| Crystal | System | Theory | Remark | Result |
|---|---|---|---|---|
| melt-quenched amorphous Hf$_{0.52}$Al$_{0.31}$Si$_{0.17}$O$_{1.845}$ | - | r2SCAN+rVV10 | a learned potential made the glass; this method failed its lab check; its conductivities tend to be low | κ$_{AF}$ at 100 K 0.361 W m⁻¹ K⁻¹; κ$_{AF}$ at 150 K 0.517 W m⁻¹ K⁻¹; κ$_{AF}$ at 200 K 0.638 W m⁻¹ K⁻¹; κ$_{AF}$ at 250 K 0.728 W m⁻¹ K⁻¹; κ$_{AF}$ at 400 K 0.880 W m⁻¹ K⁻¹; κ$_{AF}$ at 500 K 0.930 W m⁻¹ K⁻¹ |
| melt-quenched amorphous Al$_{0.4}$O$_{0.6}$ | $\mathrm{Ag_{i}}$ defect | DFT-HSE06 | this method missed its lab check; a learned potential made the glass; often inside a band | σ of the vertical level E − E$_{V}$ over sites, q = 0 → -1 0.29 eV |
| melt-quenched amorphous Si$_{0.31}$Al$_{0.23}$Sr$_{0.23}$Zr$_{0.23}$O$_{x}$N$_{y}$ (N/(N+O) = 0.44) | - | r2SCAN+rVV10 | a learned potential made the glass | electronic dielectric constant ε$_{el}$ 3.90; static relative permittivity 12.4 |
| melt-quenched amorphous Ge$_{22}$Sb$_{22}$Si$_{25}$Te$_{31}$ | - | r2SCAN+rVV10 | a learned potential made the glass | density 4.966 g/cm^3; elastic modulus 35.951 GPa; mean coordination 3.193; bond length (mean) 2.607 Å; energy of formation ΔE$_{f}$ 0.110 eV/atom |